DFT results

| Formula | Case | Functional | Result |
|---|---|---|---|
| [Au(NH$_{3}$)$_{4}$]3+ in water | square planar, S = 0 | B3LYP-D4/C-PCM with no outer waters | max. harmonic vib. freq. 3521 cm^-1 |
| gaseous hexafluoroacetylacetone (enol) (Hhfac) | F atom (bonded to C; F-C 1.35 Å; one of 3 alike), isolated molecule | RPBE ΔSCF on r2SCAN+rVV10 geometries | F 1s binding energy (referenced to the vacuum level, calibrated to one measured line) 694.18 eV; F 1s binding energy minus that of F bonded to H in gaseous HF -0.13 eV |